Rb2PoTe3O12 (R-3m) | r2SCAN shifted to the HSE06 gap | refractive index at 589 nm (E ⊥ c): 2.02 | refractive index nc at 589 nm: 2.07
Mg4In2Sn3 (P-1) | r2SCAN meta-GGA | colour parameter L*: 93 | a* (CIELAB colour): 0.00 | b* value: 0.00 | chroma (C*ab): 0.00
AlAsSe₄ (C2/c, No. 15) | r2SCAN+rVV10 | elastic tensor component C44: 3.4 GPa | elastic tensor component C55: 2.8 GPa | elastic tensor component C66: 3.2 GPa | elastic tensor component C15: 3.3 GPa | elastic tensor component C25: -0.2 GPa | elastic tensor component C35: -1.9 GPa
Os₂Sr₃O₉ (R3̄m, No. 166) | r2SCAN meta-GGA | Sr-4d N(EF) per eV per Sr atom: 0.050 | Os-5d N(EF) per eV per Os atom: 1.34 | O-2p N(EF) per eV per O atom: 0.32
In₃Au₂Ba₈ (Cmmm, No. 65) | r2SCAN meta-GGA | density of states at the Fermi level: 0.95 per eV per atom
In₂Pt₃PdY₂ (P3m1, No. 156) | r2SCAN meta-GGA | calculated energy gap including spin-orbit interaction: 0.00 eV
Zn₁₁CaGe (C2/m, No. 12) | r2SCAN meta-GGA | average Bader volume of Ca: 14.0 Å³ | average Bader volume of Zn: 15.6 Å³ | average Bader volume of Ge: 20.2 Å³
Nb₃AgS₆ (P6₃/mcm, No. 193) | r2SCAN meta-GGA | ħω_p (intraband, unscreened): 2.50 eV | smallest principal value of unscreened ħω_p: 0.88 eV | lowest plasmon frequency: 0.94 eV | width of the transparent window on the high-energy side of the plasmon: 0.80 eV | solar absorptance of an opaque sample: 68 % | light transmittance τv of a 10 nm layer: 52 %